{"formula": "substrate-free ZrO2 film 6 cation layers thick, cut parallel to the (101) plane of the tetragonal P42/nmc crystal", "case": "indexed on a 3.6 × 3.6 × 5.2 Å cell, with 2 H2O taken up on each face, doped with 2 La for Zr and 1 O vacancy per 45 Å² cell, dopants in the second cation layer", "xc": "LDA on r2SCAN+rVV10 geometries", "remark": "the same calculation in r2SCAN+rVV10 missed its lab check; includes a lasting rearrangement of the host", "segregation energy from the film's middle (negative if favorable) [eV per La]": -0.471}